First-principles data

Compound; Symmetry; Theory; Density of states within about 0.2 eV of the Fermi level [states/eV per atom]; Spin polarisation near the Fermi level [%]; Shear modulus (Hill average) [GPa]; Young's modulus (Hill average) [GPa]; Largest spin moment on one atom [μB]; Poisson's ratio (Hill average)
orthorhombic EuPd2Pt2Ag; Imm2; DFT (r2SCAN); 1.235; 49.83; 54.60; 145.1; 6.681; 0.329